Computed values

formula; space group; case; theory; volume [Å³ per atom]
ZrSiC2; P3m1; +0.75% biaxial strain in the (0001) plane; MACE-MPA-0 (machine-learned potential); 13.6
Gd2CrO6; I-42m; -; PBEsol; 13.8
CrTi2HfN4; R3m; at 8 GPa; r²SCAN; 9.6
AgCo4Ni3; C2/m; -; PBEsol; 11.2